| Crystal | Symmetry | System | Theory | Remark | Result |
|---|---|---|---|---|---|
| V-Ir compound VIr$_8$ | - | (110) film, thickness ≈ 11 Å, indexed as {100} in the underlying cubic cell, Co substituted for the outermost Ir | r2SCAN | doubtful | net spin moment 0.70 μB/atom |
| β-Mn-type Al$_2$Mo$_3$C | - | - | HISS | - | electronic DOS in a window of about ±0.4 eV centered on the Fermi energy 0.447 states/eV per atom |
| ordered Ta$_{2.75}$Nb$_{0.25}$Se$_{12}$I | P2 | - | r2SCAN | doubtful: the cells may differ in a second way, such as a distortion that only some of them made, so their differences needn't come from the stated change | excess enthalpy over a mechanical mixture of P4/mnc Nb$_3$Se$_{12}$I and P4/mnc Ta$_3$Se$_{12}$I -1.508 meV per atom |
| Pt-Pd-Ni compound Pt$_2$Pd$_2$Ni$_5$ | C2/m | (100) surface, 10.4 Å slab | r2SCAN | - | net spin moment 0.61 μB/atom |